- bare cubic TaN(100), distorted, surface Ta atom (bonded to 5 N, and to I of the adsorbate; 0.6 Å below the adsorbate-free surface's top heavy atom; one of 4 alike) beside reacted SiI4 (split into I2Si (on Ta) and 2 × I (on Ta)), coverage 0.65 per nm²: r2SCAN on r2SCAN+rVV10 geometries (remark: the thin slab distorts; the surface is metastable, as it has a lower form; other products may be lower) atoms-in-molecules (AIM) charge on Ta in the ground state 1.88 e, Q_Bader of Ta (final state, incl. core-hole charge) 1.36 e, spread of the Ta 4f7/2 initial-state shifts across like atoms (highest minus lowest) 0.11 eV